DFT results

Task: estimate the GGA-PBEsol result for ZnSnSiO5 (space group C2/c).
Answer: mean electron mass 0.33 m_e

Q: What does r2SCAN+D3(BJ) give for a sheet of PbCdBr2I2 (space group C2/m) (4 layers) (remark: doubtful)?
A: The mean electron mass is 0.37 m_e.